At the PET-OMat-S (machine-learned potential) level, MnO6SnSr2 [#87] (fixed Sr2TiSnO6 cell) (remark: without LO-TO splitting) shows an ω_max(Γ) of 659 cm^-1.
According to DFT-PBEsol, beta-BW [#63] (remark: without LO-TO splitting) has an ω_max(Γ) of 674 cm^-1.
At the PET-OMat-S (machine-learned potential) level, BaAg2Ge3 [P6/mmm] (remark: without LO-TO splitting) shows an ω_max(Γ) of 173 cm^-1.
According to DFT (r2SCAN), O6STe [#148] (fixed TeSeO6 cell) (remark: without LO-TO splitting) has an ω_max(Γ) of 725 cm^-1.
At the SevenNet-l3i5 (machine-learned potential) level, FeH2Ti2 [#139] (remark: without LO-TO splitting) shows an ω_max(Γ) of 1275 cm^-1.
At the PBEsol+D3(BJ) level, FIO2 [#9] (biaxially strained by +2% in the (010) plane) (remark: doubtful: this method may have relaxed the cell to another structure than the given one; without LO-TO splitting) shows an ω_max(Γ) of 777 cm^-1.
According to DFT (r2SCAN), Ge8SiSn3 [#156] (applied [11-20]–[0001] shear of +6.75%) (remark: without LO-TO splitting) has an ω_max(Γ) of 368 cm^-1.
According to DFT-PBEsol, AgSn2Te3 [#71] (uniaxial strain ∥ [010]: +3%) (remark: without LO-TO splitting) has an ω_max(Γ) of 123 cm^-1.